Crystal & Space group & System & Method & Remark & Result \\
\hline
Cs$_{4}$AuAgAs$_{2}$ & C2/m, monoclinic & - & evGW@r2SCAN & - & calculated bandgap 1.93 eV \\
ordered Si$_{1.5}$Ge$_{0.5}$C$_{3}$ & Cm, monoclinic & (100) biaxial strain, ε = +1.5% & r²SCAN & - & lowest zone-center optical phonon frequency (negative if imaginary) 159.4 1/cm \\
Pb$_{2}$Sn$_{2}$ZnTe$_{5}$ & P3m1, trigonal & - & r2SCAN+SOC & doubtful & average electron effective mass 0.30 m_e \\
AuIrS2 & R-3m & - & optB88-vdW & - & E$_{form}$ -0.46 eV atom⁻¹ \\
LiAgGa$_{2}$Te$_{4}$ & I$\bar{4}$, tetragonal & - & WC & - & calculated bandgap 0.96 eV \\
rhombohedral lanthanum gallate & R$\bar{3}$c, rhombohedral & - & r2SCAN+D3(BJ) & - & lowest zone-center optical phonon frequency (negative if imaginary) 37.48 1/cm; orientationally averaged electronic relative permittivity ε$_{r}$,∞ 4.641; long-wavelength refractive index n$_{∞}$ averaged over polarisation directions 2.154; double refraction (n$_{e}$ − n$_{o}$) -0.051 \\
CsPb$_{2}$F$_{5}$ & I4/mmm, tetragonal & - & HSE & - & calculated smallest valence-to-conduction band gap at the same k-point 4.819 eV \\
Pb$_{3}$BeN$_{2}$O & P4/mmm, tetragonal & - & BLYP & - & atomic volume 18.5 Å³ per atom \\
Nb$_{2}$CrMn & Fm$\bar{3}$m, cubic & keeping the Nb$_{2}$CrRu lattice & LDA & doubtful & average Fermi velocity 3.950 10⁵ m/s \\
LaY$_{3}$Fe$_{4}$C$_{4}$ & I4mm, tetragonal & - & HSE & - & DOS within ~0.4 eV of E$_{F}$ 0.456 states/eV per atom \\
Nb$_{3}$W$_{2}$ & I4/mmm, tetragonal & - & HSE & - & E$_{form}$ -0.03 eV atom⁻¹ \\
GaMoO$_{4}$F & P4/nmm, tetragonal & under 8 GPa & r²SCAN & - & calculated smallest valence-to-conduction band gap at the same k-point 3.578 eV \\
CuGa$_{3}$Bi$_{2}$Te$_{2}$ & P$\bar{4}$m2, tetragonal & - & LDA & - & E$_{form}$ -0.09 eV atom⁻¹ \\
Ba4PbO5 & I4 & +3% biaxial strain in the (001) plane, other dimensions held & GGA-PBEsol & - & energy relative to the unstrained structure 17.68 meV/atom; average in-plane stress (tensile positive) 4.353 GPa \\
La$_{2}$ZnHgHf$_{2}$As$_{6}$ & Pm, monoclinic & - & LDA & doubtful: it includes the strain energy of another functional's geometry & formation energy referenced to the P21/m phases of LaZnHfAs$_{3}$ and LaHgHfAs$_{3}$ 11.26 meV/atom \\
Mn2Fe & C2/c & - & HSE03 & - & DOS within ~0.2 eV of E$_{F}$ 0.592 states/eV per atom \\